formula & symmetry & functional & remark & average Fermi velocity [10⁵ m/s] \\
\hline
ZrN (zirconium nitride) & P6$_{3}$/mmc & revPBE & doubtful & 4.573 \\
CsCl-type PdMg & Pm$\bar{3}$m & GGA-PBE & doubtful & 6.164 \\